Relaxed structures from a DFT study of these cases:
- solid Ho(bipy)(hfac)3; molecular crystal, an ordered model of a disordered crystal
- gaseous Ho(bipy)(hfac)3; an ordered model of a disordered crystal

They can include metastable forms, forms that only their symmetry keeps from distorting, and reference structures, such as a clean host or a free molecule. Many lattices were held, and may come from another functional.

The crystal (HoC25H11N2O6F18), relaxed in rev-vdW-DF2 with the lattice free:
{"group": "P2_1/c", "cell": {"a": 21.512, "b": 18.815, "c": 15.559, "beta": 108.28}, "sites": [["C", "4e", 0.0053, 0.6096, 0.3112], ["C", "4e", 0.0148, 0.0476, 0.1563], ["C", "4e", 0.0415, 0.67, 0.0937], ["C", "4e", 0.0551, 0.591, 0.0813], ["C", "4e", 0.0556, 0.1806, 0.1227], ["C", "4e", 0.0572, 0.0534, 0.1052], ["C", "4e", 0.0693, 0.1256, 0.6368], ["C", "4e", 0.0756, 0.2464, 0.6075], ["C", "4e", 0.0758, 0.7082, 0.582], ["C", "4e", 0.0771, 0.1206, 0.0872], ["C", "4e", 0.0789, 0.7193, 0.0637], ["C", "4e", 0.1066, 0.1073, 0.5815], ["C", "4e", 0.1136, 0.2317, 0.5512], ["C", "4e", 0.1181, 0.618, 0.8334], ["C", "4e", 0.1215, 0.6575, 0.5531], ["C", "4e", 0.1293, 0.1616, 0.5382], ["C", "4e", 0.1361, 0.1178, 0.8572], ["C", "4e", 0.1407, 0.5403, 0.8569], ["C", "4e", 0.155, 0.7389, 0.8191], ["C", "4e", 0.158, 0.0407, 0.8841], ["C", "4e", 0.1676, 0.2393, 0.837], ["C", "4e", 0.1685, 0.668, 0.8454], ["C", "4e", 0.1838, 0.1672, 0.8533], ["C", "4e", 0.2131, 0.7114, 0.324], ["C", "4e", 0.2214, 0.209, 0.3304], ["C", "4e", 0.2833, 0.5441, 0.1713], ["C", "4e", 0.2838, 0.046, 0.1733], ["C", "4e", 0.3221, 0.081, 0.6556], ["C", "4e", 0.3234, 0.576, 0.6459], ["C", "4e", 0.3381, 0.0086, 0.6706], ["C", "4e", 0.3392, 0.5053, 0.6713], ["C", "4e", 0.3488, 0.2097, 0.6399], ["C", "4e", 0.3513, 0.7037, 0.6233], ["C", "4e", 0.3637, 0.5833, 0.9261], ["C", "4e", 0.3706, 0.1315, 0.6595], ["C", "4e", 0.3725, 0.6263, 0.6501], ["C", "4e", 0.3791, 0.0881, 0.9787], ["C", "4e", 0.392, 0.0177, 0.9628], ["C", "4e", 0.4041, 0.1422, 0.9378], ["C", "4e", 0.4141, 0.5367, 0.9004], ["C", "4e", 0.4193, 0.0346, 0.427], ["C", "4e", 0.42, 0.6308, 0.4159], ["C", "4e", 0.4291, 0.0025, 0.9055], ["C", "4e", 0.4385, 0.6982, 0.3961], ["C", "4e", 0.4409, 0.1233, 0.882], ["C", "4e", 0.4459, 0.5708, 0.3863], ["C", "4e", 0.4553, 0.1603, 0.4229], ["C", "4e", 0.46, 0.0813, 0.399], ["C", "4e", 0.4835, 0.7041, 0.3487], ["C", "4e", 0.4933, 0.1421, 0.1793], ["F", "4e", 0.0037, 0.5487, 0.0785], ["F", "4e", 0.0721, 0.5785, 0.0051], ["F", "4e", 0.0888, 0.5989, 0.5116], ["F", "4e", 0.0907, 0.0036, 0.3551], ["F", "4e", 0.1065, 0.5695, 0.1536], ["F", "4e", 0.1274, 0.5046, 0.316], ["F", "4e", 0.1418, 0.0214, 0.9587], ["F", "4e", 0.1506, 0.6875, 0.496], ["F", "4e", 0.1695, 0.5152, 0.796], ["F", "4e", 0.1701, 0.6349, 0.6283], ["F", "4e", 0.1861, 0.5353, 0.9407], ["F", "4e", 0.1979, 0.1665, 0.257], ["F", "4e", 0.2024, 0.6445, 0.3482], ["F", "4e", 0.221, 0.7079, 0.2401], ["F", "4e", 0.2223, 0.516, 0.1348], ["F", "4e", 0.2233, 0.0166, 0.1435], ["F", "4e", 0.2238, 0.0307, 0.9036], ["F", "4e", 0.2416, 0.1664, 0.4053], ["F", "4e", 0.2709, 0.7343, 0.3829], ["F", "4e", 0.2749, 0.2435, 0.3224], ["F", "4e", 0.2831, 0.105, 0.1214], ["F", "4e", 0.2837, 0.2199, 0.6256], ["F", "4e", 0.2858, 0.7107, 0.5821], ["F", "4e", 0.2865, 0.6048, 0.1265], ["F", "4e", 0.29, 0.5615, 0.2592], ["F", "4e", 0.2943, 0.0684, 0.2598], ["F", "4e", 0.3192, 0.6097, 0.8493], ["F", "4e", 0.3294, 0.5474, 0.9723], ["F", "4e", 0.3622, 0.2342, 0.565], ["F", "4e", 0.3679, 0.7457, 0.6982], ["F", "4e", 0.3818, 0.2482, 0.2108], ["F", "4e", 0.3822, 0.7294, 0.5657], ["F", "4e", 0.3921, 0.1832, 0.3859], ["F", "4e", 0.3928, 0.6398, 0.9776], ["F", "4e", 0.4716, 0.1707, 0.5139], ["F", "4e", 0.4937, 0.2026, 0.3907], ["H", "4e", 0.0026, 0.0041, 0.8288], ["H", "4e", 0.039, 0.6078, 0.2715], ["H", "4e", 0.0496, 0.0849, 0.6711], ["H", "4e", 0.0747, 0.0062, 0.0792], ["H", "4e", 0.1101, 0.1257, 0.0468], ["H", "4e", 0.112, 0.7009, 0.0279], ["H", "4e", 0.117, 0.0518, 0.572], ["H", "4e", 0.1303, 0.2255, 0.0167], ["H", "4e", 0.1579, 0.1494, 0.4931], ["H", "4e", 0.2191, 0.6506, 0.8729], ["H", "4e", 0.2339, 0.1499, 0.8646], ["H", "4e", 0.2713, 0.0978, 0.6396], ["H", "4e", 0.2725, 0.5927, 0.6245], ["H", "4e", 0.3506, 0.1008, 0.0236], ["H", "4e", 0.3735, 0.5251, 0.4953], ["H", "4e", 0.3847, 0.6254, 0.4527], ["H", "4e", 0.3888, 0.0552, 0.4655], ["H", "4e", 0.3956, 0.198, 0.949], ["H", "4e", 0.4179, 0.7454, 0.4175], ["H", "4e", 0.4586, 0.1441, 0.2174], ["H", "4e", 0.4622, 0.1638, 0.8493], ["H", "4e", 0.4997, 0.7441, 0.8324], ["Ho", "4e", 0.0059, 0.2236, 0.7718], ["Ho", "4e", 0.4999, 0.5256, 0.757], ["N", "4e", 0.0152, 0.1746, 0.174], ["N", "4e", 0.0544, 0.1933, 0.6506], ["N", "4e", 0.4527, 0.0554, 0.8652], ["N", "4e", 0.488, 0.5769, 0.3376], ["O", "4e", 0.0008, 0.6823, 0.1353], ["O", "4e", 0.0411, 0.6783, 0.624], ["O", "4e", 0.057, 0.6287, 0.8029], ["O", "4e", 0.0752, 0.1284, 0.8402], ["O", "4e", 0.0991, 0.7329, 0.2858], ["O", "4e", 0.1127, 0.232, 0.3274], ["O", "4e", 0.394, 0.5188, 0.1876], ["O", "4e", 0.3956, 0.0227, 0.1966], ["O", "4e", 0.4319, 0.1215, 0.6788], ["O", "4e", 0.4338, 0.6162, 0.6756], ["O", "4e", 0.4446, 0.5683, 0.8539], ["O", "4e", 0.4977, 0.0668, 0.3536]]}

A free molecule (25 C, 18 F, 11 H, 1 Ho, 2 N and 6 O atoms), relaxed in rev-vdW-DF2:
63
pbc="F F F"
H 0.198 -3.247 5.108
H 4.792 -3.632 -0.14
H -1.837 -1.82 4.664
H 4.156 -2.367 -2.229
H 1.938 -3.435 3.351
H 3.293 -3.517 1.833
H 0.882 2.342 4.163
H -3.678 -1.547 -2.902
H 0.129 3.197 -4.017
H -1.985 -0.614 2.474
H 2.059 -1.005 -2.2
F 3.21 1.885 4.251
F 4.038 1.89 2.216
F 3.473 -0.009 3.169
F -2.636 1.686 3.88
F -2.405 3.628 2.874
F -1.255 3.19 4.693
F -0.753 -0.483 -4.921
F -0.452 -2.575 -4.319
F -2.449 -1.88 -4.914
F -5.4 -1.687 -1.269
F -4.517 -1.978 0.722
F -5.065 0.04 0.045
F 3.465 2.879 -2.596
F 3.108 0.985 -3.652
F 2.423 2.879 -4.529
F -3.325 2.282 -3.323
F -2.936 4.049 -2.071
F -2.121 3.944 -4.107
O 1.627 0.92 1.239
O -1.037 1.626 1.528
O -0.518 -0.777 -2.163
O -2.287 -0.552 -0.039
O 1.351 1.32 -1.543
O -1.358 1.879 -1.338
C 0.084 -2.709 4.165
C 3.878 -3.037 -0.181
C -1.039 -1.921 3.927
C 3.533 -2.339 -1.335
C 1.062 -2.811 3.18
C 3.037 -2.971 0.926
C 0.67 1.95 3.172
C -2.865 -1.22 -2.261
C 0.08 2.621 -3.098
C -1.126 -1.244 2.713
C 2.365 -1.581 -1.326
C 0.905 -2.109 1.979
C 1.873 -2.198 0.86
C 1.706 1.394 2.407
C -0.629 2.037 2.653
C -1.566 -1.134 -2.777
C -3.116 -0.947 -0.909
C 1.237 2.02 -2.594
C -1.139 2.512 -2.409
N -0.176 -1.321 1.769
N 1.559 -1.501 -0.257
C 3.118 1.306 3.022
C -1.734 2.655 3.535
C -1.318 -1.524 -4.247
C -4.543 -1.147 -0.359
C 2.564 2.204 -3.358
C -2.386 3.213 -2.988
Ho -0.157 0.307 -0.145

A free molecule (25 C, 18 F, 11 H, 1 Ho, 2 N and 6 O atoms), relaxed in rev-vdW-DF2:
63
pbc="F F F"
H 3.533 -3.086 -3.806
H 2.349 -4.734 2.877
H 2.596 -0.865 -4.556
H 1.079 -3.006 4.209
H 3.138 -3.829 -1.473
H 2.769 -4.319 0.468
H -2.049 -2.312 -3.751
H 2.162 4.235 1.221
H -3.415 2.362 3.042
H 1.258 0.473 -2.916
H 0.252 -0.967 3.023
F -2.049 -4.476 -2.754
F -2.657 -4.233 -0.657
F -0.532 -4.475 -1.165
F -0.672 0.848 -4.835
F -2.73 1.349 -4.241
F -2.321 -0.53 -5.302
F 2.202 1.87 4.078
F 2.121 4.01 3.587
F 0.273 2.927 4.077
F 2.82 4.937 -0.959
F 2.912 3.233 -2.342
F 1.073 4.427 -2.19
F -2.03 -0.838 4.391
F -3.714 0.561 4.563
F -3.897 -1.224 3.296
F -3.403 4.235 -0.159
F -3.546 4.501 2.016
F -1.627 4.825 0.999
O -1.205 -1.835 -0.558
O -1.227 0.463 -2.088
O 0.679 1.307 1.82
O 1.038 1.891 -0.867
O -1.763 -0.219 1.718
O -1.621 2.125 0.24
C 2.952 -2.463 -3.124
C 1.982 -3.82 2.407
C 2.434 -1.24 -3.545
C 1.28 -2.872 3.146
C 2.726 -2.881 -1.816
C 2.216 -3.587 1.055
C -1.741 -1.732 -2.885
C 1.685 3.297 0.954
C -2.793 1.86 2.307
C 1.686 -0.493 -2.639
C 0.818 -1.732 2.491
C 1.974 -2.072 -0.955
C 1.731 -2.415 0.466
C -1.536 -2.371 -1.653
C -1.592 -0.343 -2.993
C 1.25 2.429 1.963
C 1.559 2.941 -0.396
C -2.476 0.508 2.474
C -2.345 2.564 1.178
N 1.447 -0.901 -1.382
N 1.026 -1.51 1.185
C -1.709 -3.902 -1.568
C -1.846 0.33 -4.358
C 1.471 2.825 3.436
C 2.101 3.901 -1.474
C -3.043 -0.242 3.695
C -2.746 4.044 1.014
Ho -0.304 0.244 0.009
